Computed values

compound, symmetry, case, theory, mean Cs–neighbor distance (4 nearest neighbors) [Å], mean Rb–neighbor distance (4 nearest neighbors) [Å]
HfRbCsF4Br2, "P2/m, #10", "(2,2) superlattice", r2SCAN meta-GGA, 3.018, 2.933